Simulation summary

When the 119Sn Mössbauer spectrum of ScSnNbO6 in No. 102 is calculated with r²SCAN, the chemical isomer shift of tin relative to SnO2 or CaSnO3 is 0.05 mm/s, the Sn quadrupole splitting is 0.37 mm/s, the main component Vzz of the EFG tensor at Sn is -4.42 ×10²¹ V/m² and the η of the EFG at Sn is 0.00. We ran r²SCAN on EuRh2Ge2 in I4/mmm and found that its interband imaginary permittivity ε″ at 0.5 eV is 40, its interband imaginary permittivity ε″ at 0.75 eV is 44, its interband imaginary permittivity ε″ at 1 eV is 28, its interband imaginary permittivity ε″ at 1.25 eV is 21, its interband imaginary permittivity ε″ at 1.5 eV is 19 and its interband imaginary permittivity ε″ at 2 eV is 15. We ran r²SCAN on YNiSiC in No. 129 and found that its Bader partial charge averaged over Y sites is 1.89 e, its Bader partial charge averaged over Ni sites is -0.47 e, its Bader partial charge averaged over Si sites is 0.99 e and its Bader partial charge averaged over C sites is -2.41 e. When Sr3Ag2Sb4 in C2/m is calculated with r2SCAN+rVV10, the volume is 29 A^3/atom. When Na2PbUF8 in No. 47 is calculated with r2SCAN+U, the Pb 6s orbital occupancy per atom is 1.9, the Pb 6s-band center vs. VBM (occupied states) is -5.47 eV, the Pb 6p orbital occupancy per atom is 0.7, the Pb 6p-band center vs. VBM (occupied states) is -4.49 eV, the U 6d orbital occupancy per atom is 1.1 and the U 6d-band center vs. VBM (occupied states) is -5.73 eV. We ran r²SCAN on Ti4Ge3Si in No. 11 and found that its volume is 16 A^3/atom. When TiV6W in Amm2 is calculated with r²SCAN, the logarithmic derivative of the magnetic moment with respect to volume is 4.88 and the inverse volume compressibility is 157 GPa. We ran r²SCAN on SrMnRhO6 in No. 149 and found that its total magnetic moment per atom is 0.0 μB per atom. We ran r2SCAN+rVV10 on Y5GeSe5 in No. 12 and found that its interband imaginary permittivity ε″ at 0.5 eV is 2.3, its interband imaginary permittivity ε″ at 0.75 eV is 1.3, its interband imaginary permittivity ε″ at 1 eV is 3.1, its interband imaginary permittivity ε″ at 1.25 eV is 1.3, its interband imaginary permittivity ε″ at 1.5 eV is 2.4 and its interband imaginary permittivity ε″ at 2 eV is 5.8. When Ti3TaRh4 in Pmma is calculated with r²SCAN, the DOS(EF) (with SOC) is 0.81 per eV per atom and the spin-orbit-corrected cohesive energy E_coh is 6.01 eV per atom. We ran HSE06 on Ba3Si3ON5Cl in No. 9 and found that its calculated band-gap energy is 2.8 eV. We ran r2SCAN+rVV10 on C11H12O5N2 in No. 1 and found that its N 2p orbital occupancy per atom is 2.8 and its N 2p-band center vs. VBM (occupied states) is -6.32 eV.